DFT results

| formula | symmetry | system | method | remark | result |
|---|---|---|---|---|---|
| monoclinic HfO2 | P21/c | interstitial O next to interstitial O, charge +1, spin 1/2, about C1 symmetry, nucleus: O with 1 O at 1.37 Å and 3 Hf at 2.21 to 2.82 Å, part of the defect and with the most spin | hybrid DFT (HSE06) | - | ¹⁷O Fermi contact term -46.9 MHz; uniaxial hyperfine constant b of the oxygen-17 nucleus (A∥ = a + 2b) -106 MHz; net spin within the atom's Voronoi cell 0.570 electrons; local s-channel spin population (PAW-sphere projection) 0.009 electrons; p contribution to the site's PAW-sphere spin magnetisation 0.520 electrons |
| InGaZnO4 | P2/m | Ag on Ga's site, Ga and Zn ordered in rows, charge +1, spin 1/2, about Cs symmetry, nucleus: O with 1 Ag at 1.97 Å and 3 In at 2.23 to 2.37 Å, 3.09 Å from the atom with the most spin | DD-PBE0 on HSE06 geometries | - | ¹⁷O Fermi contact term -3.38 MHz; uniaxial hyperfine constant b of the oxygen-17 nucleus (A∥ = a + 2b) -5.26 MHz; e²qQ/h for ¹⁷O -8.01 MHz; net spin within the atom's Voronoi cell 0.003 electrons |
| quartz (silicon dioxide) | P3_221 | copper interstitial (Cu_i), charge 0, spin 1/2, about C2 symmetry, nucleus: O with 2 Si at 1.63 to 1.64 Å and 1 Cu at 2.15 Å, 2.15 Å from the atom with the most spin, mean of 2 alike | r2SCAN on HSE06 geometries | this charge is never the stable one; in a test radical the isotropic part was over 25% off the all-electron value | ¹⁷O Fermi contact term -25.9 MHz; uniaxial hyperfine constant b of the oxygen-17 nucleus (A∥ = a + 2b) -1.99 MHz |
| HZO (HfZrO4) | Pc | aluminum-for-zirconium substitution (AlZr), polar orthorhombic phase, Hf and Zr in alternate (001) planes, charge +1, spin 1, about C1 symmetry, nucleus: O with 2 Zr at 2.00 to 2.25 Å and 1 Hf at 2.13 Å, 2.69 Å from the atom with the most spin | r2SCAN on HSE06 geometries | a lower, rearranged state exists; in a test radical the isotropic part was over 25% off the all-electron value | ¹⁷O Fermi contact term -5.92 MHz; uniaxial hyperfine constant b of the oxygen-17 nucleus (A∥ = a + 2b) -4.99 MHz |
| bixbyite In2O3 | Ia-3 | vacancy of In next to interstitial H, charge -1, spin 1/2, on the In site with 6 O at a mean 2.19 Å, about C1 symmetry, nucleus: O with 1 H at 2.05 Å and 3 In at 2.14 to 2.15 Å, 2.98 Å from the atom with the most spin | r2SCAN on HSE06 geometries | this charge is never the stable one; in a test radical the isotropic part was over 25% off the all-electron value | ¹⁷O Fermi contact term -7.25 MHz; uniaxial hyperfine constant b of the oxygen-17 nucleus (A∥ = a + 2b) -7.67 MHz |
| wurtzite zinc(II) oxide | P6_3mc | nitrogen-for-oxygen substitution (NO), charge 0, spin 1/2, about Cs symmetry, nucleus: O with 4 Zn at 1.98 to 1.99 Å, 3.14 Å from the atom with the most spin | PBEsol on HSE06 geometries | its structure isn't quite that of the measured centre | ¹⁷O Fermi contact term -7.26 MHz; uniaxial hyperfine constant b of the oxygen-17 nucleus (A∥ = a + 2b) -9.11 MHz; e²qQ/h for ¹⁷O -0.85 MHz; net spin within the atom's Voronoi cell 0.055 electrons |
| monoclinic ZrO2 | P21/c | vacancy of Zr, charge -1, spin 1/2, about C1 symmetry, nucleus: O with 2 Zr at 1.92 to 1.97 Å, 2.57 Å from the atom with the most spin | r2SCAN on HSE06 geometries | the state is in doubt; in a test radical the isotropic part was over 25% off the all-electron value | ¹⁷O Fermi contact term -6.31 MHz; uniaxial hyperfine constant b of the oxygen-17 nucleus (A∥ = a + 2b) -4.43 MHz |
| alpha-Al2O3 | R-3c | Y on Al's site, charge +1, spin 1/2, about C1 symmetry, nucleus: O with 3 Al at 1.88 to 1.99 Å, with the most spin | r2SCAN on HSE06 geometries | in a test radical the isotropic part was over 25% off the all-electron value | ¹⁷O Fermi contact term -72.2 MHz; uniaxial hyperfine constant b of the oxygen-17 nucleus (A∥ = a + 2b) -89.1 MHz |
| sinoite (disilicon dinitride oxide) | - | oxygen-on-nitrogen antisite defect (ON), charge -2, spin 1/2, about C1 symmetry, nucleus: O with 3 Si at 1.75 to 1.88 Å, part of the defect, 1.78 Å from the atom with the most spin | r2SCAN on HSE06 geometries | this charge is never the stable one; in a test radical the isotropic part was over 25% off the all-electron value | ¹⁷O Fermi contact term -7.99 MHz; uniaxial hyperfine constant b of the oxygen-17 nucleus (A∥ = a + 2b) -9.51 MHz |
| rock-salt magnesia | - | oxygen–magnesium divacancy (VO–VMg), charge -1, spin 1/2, about C4v symmetry, nucleus: O with 6 Mg at 2.09 to 2.13 Å, 3.66 Å from the atom with the most spin, mean of 4 alike | DD-PBE0 on HSE06 geometries | - | ¹⁷O Fermi contact term -16.6 MHz; uniaxial hyperfine constant b of the oxygen-17 nucleus (A∥ = a + 2b) -2.79 MHz; e²qQ/h for ¹⁷O -0.57 MHz; net spin within the atom's Voronoi cell 0.018 electrons |
| A-type lanthanum(III) oxide | - | oxygen self-interstitial (O_i), charge -1, spin 1/2, about C2h symmetry, nucleus: O with 4 La at 2.35 to 2.41 Å and 1 O at 2.47 Å, 2.47 Å from the atom with the most spin, mean of 2 alike | hybrid DFT (HSE06) | this charge is never the stable one | ¹⁷O Fermi contact term -21.9 MHz; uniaxial hyperfine constant b of the oxygen-17 nucleus (A∥ = a + 2b) -18.4 MHz; e²qQ/h for ¹⁷O -0.72 MHz; electric field gradient asymmetry parameter 0.26; net spin within the atom's Voronoi cell 0.105 electrons; local s-channel spin population (PAW-sphere projection) 0.004 electrons |
| beta-Ga2O3 | C2/m | P on O's site, charge 0, spin 1/2, on the O site with 3 Ga at a mean 1.91 Å, about Cs symmetry, nucleus: O with 3 Ga at 1.84 to 1.96 Å, 3.16 Å from the atom with the most spin, mean of 2 alike | DD-PBE0 on HSE06 geometries | this charge is never the stable one | ¹⁷O Fermi contact term -18.3 MHz; uniaxial hyperfine constant b of the oxygen-17 nucleus (A∥ = a + 2b) -3.90 MHz; e²qQ/h for ¹⁷O 6.69 MHz; net spin within the atom's Voronoi cell 0.027 electrons |
| zircon-type ZrSiO4 | - | oxygen vacancy (VO), charge -1, spin 1/2, about Cs symmetry, nucleus: O with 1 Si at 1.61 Å and 2 Zr at 2.21 to 2.26 Å, 2.26 Å from the atom with the most spin | hybrid DFT (HSE06) | - | ¹⁷O Fermi contact term 4.22 MHz; uniaxial hyperfine constant b of the oxygen-17 nucleus (A∥ = a + 2b) -1.09 MHz; net spin within the atom's Voronoi cell 0.024 electrons; local s-channel spin population (PAW-sphere projection) -0.001 electrons |